First-principles data

* methylated amorphous SiO2 (a model of SiOCH), with 2.8 Si-CH3 and 1.4 OH per nm², reaction C-H* + RuO4 → C-(RuO4·H)* at a full inhibitor layer of butanoic acid (bound by nPrCOOH + OH* → C4H7O2* + H2O; 0.7 per nm²), 1.45 nm² cell, gas at 10 Pa: transition-state theory on ωB97M-V//r2SCAN+rVV10 (remark: not checked against measurements; its electronic state is in doubt; one patch of a glass that a learned potential made; the slab may have a lower form; with estimated vibrations) base-10 logarithm of the per-site net rate in s⁻¹ at 150 °C, assuming no competing reactions -9.6, base-10 logarithm of the per-site net rate in s⁻¹ at 250 °C, assuming no competing reactions -7.7, base-10 logarithm of the per-site net rate in s⁻¹ at 350 °C, assuming no competing reactions -6.4